β-LiPb in Pm-3m, (110) surface, 17.6 Å film | PET-OMat-S (machine-learned potential) | surface energy σ 0.42 J/m²
MoSeTe in R3m, No. 160, two-dimensional crystal, 3 layers | optB86b-vdW (remark: doubtful) | E_vac − E_VBM 5.63 eV
Y2HfGeO7 in Cm, No. 8 | MACE-MPA-0 (machine-learned potential) | ΔH_f -3.21 eV/atom
GaAlN2 in P3m1, No. 156, neutral nitrogen vacancy (site 6 of 6), 48-atom cell | r2SCAN (remark: doubtful) | net magnetic moment of the simulation cell (spin only) 0.125 Bohr magnetons | highest spin moment of any atom 0.006 Bohr magnetons